Computed values

DFT-HSE06 run on KBiS2 in P-3m1, trigonal (remark: doubtful: it includes the strain energy of another functional's geometry) finished: formation energy = -0.8 eV per atom
DFT-PBEsol run on Cd8S3O2SeTe2 in Pmm2 finished: formation energy = -0.6 eV per atom
DFT (LDA) run on MgHf2Ni4Al in P-3m1, trigonal, (10-10) surface plane, 10.7 Å film finished: density of states within about 0.2 eV of the Fermi level = 0.593 states/eV per atom
DFT-r2SCAN run on cubic CaSiO3 perovskite, Gd at the Ca position (Gd_{Ca}), 1 in 8 (remark: doubtful) finished: net spin moment of the cell = 6.667 μB, largest spin moment on one atom = 6.582 μB
WC run on Y5Ru4Ga in P4/mmm, (101) surface, 13.3 Å film finished: work function = 3.1 eV
DFT (LDA) run on TaRu2Ge, slab model of the (100) surface, about 8 Å thick (on the ordered crystal's own axes), with Fe for the outermost Ru finished: density of states within about 0.2 eV of the Fermi level = 0.842 states/eV per atom, spin polarisation near the Fermi level = -42.00 %, largest spin moment on one atom = 1.449 μB
DFT-PBEsol run on Mg3Au2InGe3 in Cm, monoclinic finished: mean distance from Ge to its 4 nearest neighbours = 2.612 Å, mean distance from In to its 4 nearest neighbours = 2.757 Å
DFT-PBEsol run on Ta4CN in C2/m, monoclinic, neutral Ta-site vacancy (V_{Ta}) (next to 1 C and 2 N), 36-atom cell, from the pure elements finished: formation energy = 3.7 eV
r2SCAN+D3(BJ) run on VSn2NbS8 in P2/m, Cl substituting for S (site 2 of 4), 1 in 16 finished: lattice constant a = 6.152 Å, lattice constant b = 3.570 Å, lattice constant c = 11.71 Å, mean distance from the doped site to its 3 nearest neighbours = 2.661 Å, change in volume per atom = 1.642 %
DFT-r2SCAN run on MgScCu2 in P63/mmc, hexagonal, (10-10) surface plane, 3.8 Å film finished: mean distance to the nearest neighbour = 2.476 Å, distance between the film's outermost nuclei = 2.474 Å, shortest distance between two atoms = 2.380 Å
DFT-r2SCAN run on 4Hc-TaSe2, Cd at the Ta position (Cd_{Ta}) (site 1 of 2), 1 in 12 finished: density of states within about 0.4 eV of the Fermi level = 0.579 states/eV per atom
DFT-HSE06 run on V2Mo2Ge3Si5 in Amm2, orthorhombic, Mn at the vanadium position (Mn_{V}) (next to 3 Ge and 7 Si), 1 in 6 finished: density of states within about 0.4 eV of the Fermi level = 0.261 states/eV per atom
DFT-HSE06 run on stannite Cu2CdSnSe4 in I-42m, Sc substituting for Cu, 1 in 10 finished: substitution energy = -1.0 eV
r2SCAN+rVV10 run on Ta6Cr5Mn in Immm, orthorhombic, (001) surface plane, 13.0 Å film finished: work function = 4.9 eV
DFT-PBEsol run on rhombohedral LaGaO3, P at the O position (P_{O}), 16.7% P finished: net spin moment of the cell = 0.936 μB, largest spin moment on one atom = 0.416 μB
PET-OMat-S+D3(BJ) (machine-learned potential) run on La3Au3As2PH3 in R3 finished: formation energy = -0.8 eV per atom